1. bare silver (111) substrate, band of the antisymmetric Ag-N stretch of N bonded to two Ag and two C (mixed with the torsion of CH3 bonded to N; skeletal bend at N bonded to two Ag and two C; one mode per cell) at the reacting site after the step SiMe3(NMe2) → SiMe3* + NMe2*, 1.2 nm² surface cell: r2SCAN+rVV10 (remark: the product may have lower forms) average length of the bonds undergoing the stretching vibration 2.280 Å, Cartesian interatomic force constant along the bond 3.2 eV/Å², relative contribution of the named vibration to the band 24 %